DFT results

crystal & case & method & remark & result \\
\hline
(2×2)-O/Ru(0001) (0.25 ML, hcp hollow) & C atom (bonded to 2 H, C and I) of intact adsorbed EtI, θ = 0.99 nm⁻² & r2SCAN ΔSCF on r2SCAN+rVV10 geometries & not checked against measurements & core-level C 1s binding-energy shift (relative to C bonded to 2 H, C and I in gaseous EtI, after adding the adsorbate-free surface's work function) -1.93 eV; initial-state part of the C 1s shift (relative to C bonded to 2 H, C and I in gaseous EtI, after adding the adsorbate-free surface's work function) 0.95 eV; final-state (screening) part of the C 1s shift (relative to C bonded to 2 H, C and I in gaseous EtI, after adding the adsorbate-free surface's work function) -2.88 eV \\
bare NiAl(110) & C atom (bonded to 3 H and C) of intact adsorbed EtCOOH, coverage 1.08 per nm² & RPBE ΔSCF on r2SCAN+rVV10 geometries & not checked against measurements; the hole is probably overscreened in this small cell; a charge-transfer final state, so the main line may lie higher & C 1s XPS chemical shift from C bound to 3 H and one C in gas-phase CH3CH2COOH, with the work function of the surface before adsorption added -0.19 eV \\